| formula | symmetry | case | functional | remark | result |
|---|---|---|---|---|---|
| In3MoZr4 | P4/mmm | neutral Zr(Mo) defect, 32 atoms per supercell, pure elements as reference | r2SCAN+SOC | - | formation energy 0.7 eV |
| W5V3(110) slab | P4/mmm | film thickness 10.9 Å | MACE-MPA-0 (machine-learned potential) | - | surface energy 3.1 J/m2 |
| beta-SrCN2 | - | - | DFT-r2SCAN | - | calculated smallest direct gap 4.509 eV |
| Ga2Te5 | I4/m | Ni substituting for Ga, 1 in 8 | DFT-r2SCAN | - | substitution energy 1.7 eV |
| Sn4Pd2Ir(10-11) slab | R-3m | film thickness 10.8 Å | DFT-r2SCAN | - | density of states within about 0.2 eV of the Fermi level 0.488 states/eV per atom |
| AuLiH2(11-20) slab | R-3m | film thickness 7.8 Å | mTASK | - | electron affinity 2.3 eV |
| NiRh2 | P-3m1 | - | DFT-PBEsol | without LO-TO splitting | highest zone-center phonon frequency 283 cm-1 |
| Sn3ZnPb4Se4Te4 | C2/m | - | MACE-MPA-0 (machine-learned potential) | - | formation energy -0.4 eV/atom |
| AlMo2C | R3m | - | DFT-PBEsol | - | bulk modulus 206 GPa |
| BiSrLi(100) slab | P4/nmm | film thickness 4.8 Å | DFT-r2SCAN | - | surface energy 0.7 J/m2 |
| Pt14FeTa | P4/mmm | neutral N(i) defect, 32 atoms per supercell, pure elements as reference | BEEF-vdW | doubtful: it includes the strain energy of another functional's geometry | formation energy 3.1 eV |
| AlCuPt2 | P4/mmm | Si(Al) defect, 1 out of 8 | vdW-DF2 | doubtful: it includes the strain energy of another functional's geometry | substitution energy 2.0 eV |